Simulation summary

We ran PBEsol on HSE06 geometries on Zn-site Cr in wurtzite OZn (charge +2, spin 1, about C3v symmetry, nucleus: Zn with 4 O at 1.93 to 2.13 Å, 3.27 Å from the atom with the most spin, mean of 3 alike) and found that its quadrupole coupling constant of ⁶⁷Zn is 26.9 MHz and its atomic spin population (Voronoi partitioning) is 0.005 electrons. When a Zn monovacancy in InGaZnO4 (indium gallium zinc oxide) (P2/m) (Ga and Zn ordered in rows, charge -1, spin 1/2, about Cs symmetry, nucleus: Zn with 4 O at 1.96 to 2.02 Å, 4.39 Å from the atom with the most spin) is calculated with PBEsol on HSE06 geometries (remark: this charge is never the stable one), the quadrupole coupling constant of ⁶⁷Zn is 5.96 MHz and the atomic spin population (Voronoi partitioning) is 0.007 electrons.